Calculated properties

According to HSE06 + Boltzmann transport with a constant mean free path, shandite-type Tl$_{2}$Pd$_{3}$S$_{2}$ (geometry optimized at the r²SCAN level) (remark: the same calculation in r2SCAN missed its lab check) has an apparent carrier density from the size of the mean Hall coefficient at 295 K of 0.900 ×10²² cm⁻³ and a Hall mobility at 295 K per nm of mean free path of 2.64 cm²/(V s).
At the DLPNO-CCSD(T)/CBS//B3LYP-D4 plus ωB97M-V/SMD solvation level, F⁻ attack on SiH(SiH$_{3}$)$_{2}$–H (molecular model of silicon) in water with rupture of the Si–H bond (1 M etchant, 3 more waters treated explicitly, associative channel) (remark: this method missed its lab check; the change with temperature is unreliable) shows a log10 of the Eyring rate per bond in s⁻¹ (80 °C, 1 mol/L of etchant) of -7.5.